r2SCAN meta-GGA predicts that an In atom (bonded to 6 O; 2.44 Å from the defect) at interstitial H (charge -1; as a hydroxyl; nearest metals In at 2.4 Å, In at 2.5 Å, In at 2.6 Å, Zn at 2.6 Å and In at 2.9 Å) in non-crystalline In-Zn oxide of metal composition In:Zn = 2:1 (remark: not checked against measurements; a learned potential made the glass; the structure isn't a minimum in HSE06; it may ionize in a larger cell; metals trap two of the electrons, and in HSE06 such forms are almost never as stable as charge +1; includes a lasting rearrangement of the glass; without the cell's charged background, about 0.2 eV higher per unit of positive charge; with the core hole its sign may differ) has a ΔE_B(In 1s, initial state) with respect to the pristine-film In average of 0.25 eV and an In 1s BE shift (initial state only, same atom, defective minus pristine) of 0.11 eV.